Crystal & System & Theory & Remark & Result \\
\hline
Ge(110), with one H on each top Ge atom & etch step (*Ge)(*GeH)2Ge• + Br2(g) → (*Ge)(*GeH)2GeBr + Br(g) (the dangling bond taking Br from Br2), 1.36 nm² cell & HSE06-D3(BJ)//r²SCAN+rVV10 & not checked against measurements; without the halogen atom's spin-orbit coupling & reactant adsorption energy (negative if bound) -0.49 eV; energy of the separated products relative to the separated reactants -1.20 eV \\
α-quartz SiO$_2$(10-10) with 7.6 vicinal silanols per nm² & etch step (*O)Si(OH)3 + H2O(g) → *OH + Si(OH)4(g) (H2O breaking the last Si-O back bond, with a neighbouring group of the surface as the proton's relay; once the site has reacted with 2 H2O), 1.31 nm² slab model & HSE06-D3(BJ)//r²SCAN+rVV10 with a CCSD(T) cluster correction & not checked against measurements & reactant adsorption energy (negative if bound) -0.73 eV; energy of the separated products relative to the separated reactants 0.89 eV; reaction energy before product desorption (relative to isolated reactants) -0.20 eV; desorption energy of the gas-phase product 1.09 eV \\
otherwise H-covered Si(110) & reaction SiHCl3(g) → SiHCl2* + Cl* (dissociative adsorption) at two top atoms that face each other across a trough (bare Si and bare Si), 1.25 nm² cell & rev-vdW-DF2//r²SCAN+rVV10 & not checked against measurements & adsorption energy before reaction (negative if bound) -0.31 eV; reaction energy with the separated reactants as the zero of energy, to the product -2.23 eV \\